HfN₄Sc₃ (space group Cmmm, no. 65), neon at an interstitial site; r²SCAN; E_b of one added Ne atom: -6.43 eV; ΔV on adding one Ne atom: 13.3 Å3; ΔM_tot of the cell on adding one Ne atom: 0.00 μ_B
ditungsten trinitride (space group Cm, no. 8), neon at an interstitial site; r²SCAN; E_b of one added Ne atom: -3.26 eV; ΔV on adding one Ne atom: 7.4 Å3; ΔM_tot of the cell on adding one Ne atom: 0.00 μ_B
BiInO4 (space group Cmmm), interstitial Ne; r²SCAN; E_b of one added Ne atom: -2.16 eV; ΔV on adding one Ne atom: 5.7 Å3; ΔM_tot of the cell on adding one Ne atom: 0.00 μ_B
HgMgSSe (space group R3m, no. 160), neon at an interstitial site; r²SCAN+rVV10; E_b of one added Ne atom: -0.73 eV; ΔV on adding one Ne atom: 9.1 Å3; ΔM_tot of the cell on adding one Ne atom: 0.00 μ_B
TaW (space group Cmmm, no. 65), neon at an interstitial site; r²SCAN; E_b of one added Ne atom: -9.21 eV; ΔV on adding one Ne atom: 17.7 Å3; ΔM_tot of the cell on adding one Ne atom: 0.00 μ_B
C₂GaV₃ (space group P6₃/mmc, no. 194), neon at an interstitial site; r²SCAN; E_b of one added Ne atom: -5.83 eV; ΔV on adding one Ne atom: 15.2 Å3; ΔM_tot of the cell on adding one Ne atom: 0.00 μ_B
C₂NZr₃ (space group P-3m1, no. 164), neon at an interstitial site; r²SCAN; E_b of one added Ne atom: -6.67 eV; ΔV on adding one Ne atom: 14.4 Å3; ΔM_tot of the cell on adding one Ne atom: 0.00 μ_B
C₂NbZr (space group R-3m, no. 166), neon at an interstitial site; r²SCAN; E_b of one added Ne atom: -8.42 eV; ΔV on adding one Ne atom: 13.7 Å3; ΔM_tot of the cell on adding one Ne atom: 0.00 μ_B
cobalt carbodiimide (space group P6₃/mmc, no. 194), neon at an interstitial site; r²SCAN; E_b of one added Ne atom: -2.89 eV; ΔV on adding one Ne atom: 13.6 Å3; ΔM_tot of the cell on adding one Ne atom: 0.00 μ_B
Sc2GeN (space group P63/mmc), interstitial Ne; GGA-PBEsol; E_b of one added Ne atom: -3.56 eV; ΔV on adding one Ne atom: 14.3 Å3; ΔM_tot of the cell on adding one Ne atom: 0.00 μ_B
N₆Ta₃Y (space group P2₁/m, no. 11), neon at an interstitial site; r²SCAN (remark: with the framework broken); E_b of one added Ne atom: -4.52 eV
Fe21Al2B6 (space group Fm-3m), interstitial Ne; r²SCAN; E_b of one added Ne atom: -6.16 eV; ΔV on adding one Ne atom: 13.5 Å3; ΔM_tot of the cell on adding one Ne atom: 1.18 μ_B